Calculated properties

We ran transition-state theory with Eckart tunneling on CCSD(T)//ωB97X-D3(BJ) on the reaction of ReCl5 with SiH4 to form Re(SiH3)Cl4 and HCl in the gas phase (remark: not checked against measurements; strong spin-orbit coupling is left out; its basis overbinds saddles with such heavy atoms, so the barrier is probably too low) and found that its log10 k at 100 °C (high-pressure limit, k in cm³ molecule⁻¹ s⁻¹) is -25.8, its log10 k at 200 °C (high-pressure limit, k in cm³ molecule⁻¹ s⁻¹) is -23.0, its log10 k at 300 °C (high-pressure limit, k in cm³ molecule⁻¹ s⁻¹) is -21.1 and its log10 k at 400 °C (high-pressure limit, k in cm³ molecule⁻¹ s⁻¹) is -19.8. We ran PBEsol on r2SCAN geometries on Sc on the Au site in AuAl2 intermetallic (space group Fm-3m, #225) (rich limits from the elemental reference phases or the onset of spontaneous vacancy formation, neglecting secondary compound phases) (remark: not checked against measurements) and found that its Sc impurity formation energy in the Au-rich limit, referenced to bulk Sc is 2.97 eV and its Sc impurity formation energy in the Al-rich limit, referenced to bulk Sc is 1.61 eV. When Ca on the Y site in cubic Y2O3 (space group Ia-3, #206) (yttrium site having 6 oxygen neighbours, mean distance 2.28 Å, excess of spin-up over spin-down worth 2 μB at charge +1 and 1 μB at charge 0) is calculated with DD-r2SCAN (remark: the same atoms are lower as another defect; such values missed their lab check), the vertical photoluminescence energy for electron capture at charge +1 is 4.30 eV. When Nd/Al co-doped SrTiO3 perovskite (4 Nd replacing Sr and 4 Al replacing Ti per 8 f.u.) (single SQS, fully relaxed, space group Cc, pseudocubic a ≤ b ≤ c) is calculated with PBEsol (remark: not checked against measurements; omits the quantum motion that keeps real SrTiO3 non-polar; includes local shifts around the defects), the average a-axis polar displacement of titanium atoms is 0.009 Å, the mean Ti polar displacement along the b axis is 0.009 Å, the avg. Ti polar shift ∥ c is 0.009 Å and the P_ion (formal charges) is 1.2 μC/cm². When Re on the Bi site in BiSbTe3 (space group P2/m, #10) (alloy with an ordered atomic arrangement) is calculated with HSE06, the nearest-neighbour Re–Te distance, charge state +1 is 2.74 Å, the Re dopant offset from the lattice site at q = +1 is 0.29 Å, the nearest-neighbour Re–Te distance, charge state 0 is 2.70 Å and the Re dopant offset from the lattice site at q = 0 is 0.27 Å. When an added F atom (bonded to 1 C at 1.42 Å; 0.5 Å into the amorphous SiO2 from the interface at the C face (000-1) of 4H-SiC) at a C dangling bond (backed by three Si) with added F (charge 0; 0.2 Å into the 4H-SiC from the interface at the C face (000-1) of 4H-SiC) in a stack of SiO2 on polar 4H-SiC surfaces is calculated with HSE06 (remark: one small model of the interface), the net charge on F from ground-state IAO population analysis is -0.31 e. When an O atom (bonded to 3 In at 2.13 to 2.18 Å) in non-crystalline In-Zn oxide of metal composition In:Zn = 2:1 (sample 3, generated by quenching, no defect introduced) is calculated with r2SCAN (remark: such values missed their lab check; a learned potential made the glass), the oxygen-17 quadrupolar coupling C_Q is 3.36 MHz and the quadrupole asymmetry parameter η is 0.79. We ran r2SCAN ΔSCF on r2SCAN+rVV10 geometries on a surface Ti atom (bonded to 5 N, and to Cl of the adsorbate; level with the adsorbate-free surface's top heavy atom; one of 5 alike) beside reacted WCl6 (split into Cl4W (on N and Ti) and 2 × Cl (on Ti)) on bare TiN(100) (coverage 0.86 per nm²) (remark: its lab check passed, but had no case like this; its calibration, in a metal, may not carry over; other products may be lower) and found that its Ti 2p3/2 BE (vs. EF, one-point calibration to experiment) is 455.01 eV. We ran RPBE on rescaled r2SCAN geometries on an extra Cl atom in amorphous TiN (mean over cells, most stable site half filled in equilibrium with ideal Cl2 gas) (remark: not checked against measurements; the glass itself settled at a site, which makes this unsure; a most stable site has a host atom moved to another place, and a lower one may have been missed; a site's energy may be too low, if the glass itself settled; a learned potential made the glass) and found that its decimal logarithm of the gas-phase pressure in bar at 25 °C is -31.4, its decimal logarithm of the gas-phase pressure in bar at 100 °C is -23.2 and its decimal logarithm of the gas-phase pressure in bar at 400 °C is -8.8. We ran r2SCAN+rVV10 on the reaction O-SiH3* + H2O → O-SiH2(OH)* + H2 (co-reactant's ligand exchange; following O-H* + SiH3(NiPr2) → O-SiH3* + HNiPr2; the grafted Si is bonded to two O of the surface) on monoclinic HfO2(-111) hydroxylated to 2.3 terminal OH/nm² and 2.3 bridging OH/nm² (lateral cell size 1.31 nm²) (remark: this method missed its lab check on barriers; a higher saddle may lie on the way; the barrier may be largely the molecule's release from another site) and found that its ΔE‡ relative to the adsorbed reactants is 1.12 eV and its TS energy relative to isolated reactants is -0.31 eV. We ran optB88-vdW//rev-vdW-DF2 on the reaction SiH3CH3* → SiH2CH3* + H* on Si-terminated C54-TiSi2(111) precovered with 1.7 C6H6 per nm² (1.82 nm² cell) (remark: the same calculation in rev-vdW-DF2 missed its lab check on clean surfaces' barriers; an adsorbed state may be short-lived) and found that its barrier height from the adsorbed reactant to the transition state is 0.03 eV. We ran PW6B95-D3(BJ)//ωB97X-D3(BJ) on the gas-phase WHF5 + AlH3 ligand-exchange product complex before dissociation into WH2F4 and AlH2F (S = 0) (remark: not checked against measurements) and found that its enthalpy relative to the separated reactants at 298 K is -246.7 kJ/mol.